First-principles data

Compound & System & Theory & Remark & Thermochemical threshold at 0 K [eV] \\
\hline
H⁺ fragment ion production via e⁻ + SiH3(NC4H8) → SiH2(NC4H8) + H⁺ + 2e⁻ in the gas phase & ligand: pyrrolidino & ωB97M-V//ωB97X-D3(BJ) & not checked against measurements & 17.24 \\
formation of the RuOBr⁺/Br⁻ ion pair in electron collisions with free RuOBr2 molecules & - & CCSD(T)//ωB97X-D3(BJ) & not checked against measurements; some of this molecule's thresholds have a large triples correction; a ground state's spin is unsure; spin-contaminated & 8.69 \\
dissociative electron attachment to gas-phase VOF2 yielding VOF⁻ + F & - & ωB97M-V//ωB97X-D3(BJ) & not checked against measurements & 3.94 \\
electron-impact fragmentation of PtBr2(CO) gas into the anion PtBr2⁻ and the cation CO⁺ & - & r2SCAN-D4//ωB97X-D3(BJ) & not checked against measurements & 12.41 \\
I⁺ fragment ion production via e⁻ + CaI2 → CaI + I⁺ + 2e⁻ in the gas phase & - & CCSD(T)//ωB97X-D3(BJ) & not checked against measurements & 13.90 \\
gas-phase dissociative electron attachment e⁻ + BH2(OMe) → BH(OMe) + H⁻ & - & r2SCAN-D4//ωB97X-D3(BJ) & not checked against measurements & 3.54 \\
the gas-phase dissociative electron attachment e⁻ + NHiPr → iPr⁻ + NH & parent molecule: isopropylaminyl radical & B2GP-PLYP-D3(BJ)//ωB97X-D3(BJ) & not checked against measurements & 3.56 \\
the gas-phase dissociative ionization e⁻ + SiH2=NH → SiHNH⁺ (rearranged) + H + 2 e⁻ & parent molecule: silanimine & PBE0-D3(BJ)//ωB97X-D3(BJ) & not checked against measurements & 9.36 \\